Calculated properties

zircon-type hafnium orthosilicate, (Al_Si + Al_Si) complex, charge -1, spin 1/2, about Cs symmetry, nucleus: Hf with 8 O at 2.09 to 2.33 Å, 2.33 Å from the atom with the most spin / DD-PBE0 on HSE06 geometries (remark: this charge is never the stable one; the isotropic part lacks core polarization) / isotropic ¹⁷⁷Hf hyperfine coupling a: -10.6 MHz / axial ¹⁷⁷Hf hyperfine coupling b (A∥ = a + 2b): -0.52 MHz
zirconium monocarbide (ZrC) in Fm-3m, Au diffusion by exchange with a vacancy, replacing zirconium, with a zirconium-site vacancy as its partner / PBEsol on r2SCAN geometries (remark: not checked against measurements) / solute-vacancy binding energy (positive if they attract): 3.95 eV
hydroxylated m-HfO2 (-111) bearing 2.3 on-top and 2.3 bridge-bonded OH/nm², after replacement of OH by Cl at 3.1/nm², one impact of a neutral 50 eV Ar atom, incidence along the normal, b = 1.87 Å to O at the top and b = 0.10 Å to Hf at depth 1.0 Å below the top, aimed 0.1 Å from the highest Hf atom, slab at 0 K, when the force on the projectile is greatest / r2SCAN+rVV10 on r2SCAN geometries (remark: not checked against measurements; the pseudopotentials make the closest collision's repulsion too high; one trajectory, not a mean) / potential energy (relative to the slab at rest and the projectile far away): 40.36 eV
clean Mo(110) surface, band of the O-H stretch of OH bonded to three Mo (one mode per cell) at the reacting site after the step H2O → OH* + H* (H2O dissociates at a bond to H), slab model with a cell area of 1.1 nm² / rev-vdW-DF2 (remark: not checked against measurements; the product may have lower forms) / infrared intensity (per cell, field normal to the surface): 33 km/mol
amorphous oxide of In and Zn in the atomic ratio 2:1, In atom (bonded to 6 O; 2.77 Å from the defect) at interstitial H (charge -1; as a hydroxyl; nearest metals Zn at 2.4 Å, In at 2.8 Å, In at 2.9 Å, In at 3.0 Å and In at 3.1 Å) / HSE06 on r2SCAN geometries (remark: such values missed their lab check, which had only other elements; a learned potential made the glass; metals trap two of the electrons, and in HSE06 such forms are almost never as stable as charge +1; the sign means little, as η is near 1) / quadrupole coupling C_Q of ¹¹⁵In: 302 MHz
homogeneous gas reaction in which MoBr4 oxidatively adds H2O to afford MoH(OH)Br4 / transition-state theory with Eckart tunneling on PBE0-D3(BJ)//ωB97X-D3(BJ) (remark: the same calculation in ωB97M-V missed its lab check on rates; a lower saddle may exist; needs a change of spin, so may be far slower; another path, which needs no crossing of spins, may set the rate; may be far slower at low pressure) / log10 of the rate constant in cm³ molecule⁻¹ s⁻¹ (100 °C, singlet path, high-pressure limit): -41.9 / log10 of the rate constant in cm³ molecule⁻¹ s⁻¹ (200 °C, singlet path, high-pressure limit): -35.8 / log10 of the rate constant in cm³ molecule⁻¹ s⁻¹ (300 °C, singlet path, high-pressure limit): -31.8 / log10 of the rate constant in cm³ molecule⁻¹ s⁻¹ (400 °C, singlet path, high-pressure limit): -29.0
fluorinated (-111) surface of monoclinic ZrO2 with 18.0 F atoms per nm², reaction Zr(OH)2* + F* + H2O(g) → Zr(OH)3* + HF(g) at a top Zr atom (originally bonded to 6 F; already out on the surface, 6.4 Å from its lattice site), reconstructed surface, 1.33 nm² cell / rev-vdW-DF2//r2SCAN+rVV10 (remark: not checked against measurements; a state may be metastable; includes a rearrangement of the surface; the surface has many rebuilt forms, and lower ones may exist; the surface is metastable, as it has a lower form) / reaction energy of the ligand's uptake: 0.31 eV
aluminum arsenide (AlAs) in F-43m, sheared along [11-2] on (111) with all other stress components relaxed to a constant 2 GPa hydrostatic tension, stress and strain in excess of their hydrostatic values / HSE06 on r2SCAN geometries (remark: on a coarse k-mesh that may miss the band edges) / band gap (at r2SCAN's highest stress): 0.00 eV